DFT results

- Ca-Ag compound CaAg (space group P4/mmm): PW91 (remark: doubtful: the cell and its end members may not have kept one structure) enthalpy of mixing ΔH_mix with respect to pure Fm-3m calcium and Fm-3m silver -346.7 meV/atom